compound, case, method, remark, IR intensity per cell from the dynamic dipole normal to the surface [km/mol]
α-cristobalite SiO2(101) with 4.9 single silanols per nm², "band of the bend of OH bonded to Si (mixed with the motion of the slab's own bonds; the lower in wavenumber of 2 such; one mode per cell) at the reacting site after the step O-HfBr3* + NH3 → O-HfBr2(NH2)* + HBr (earlier: HfBr4 binds at O-H and loses Br as HBr), 1.6 nm² cell", rev-vdW-DF2, "not checked against measurements; the product may have lower forms; less sure, as it couples to atoms that were held", 86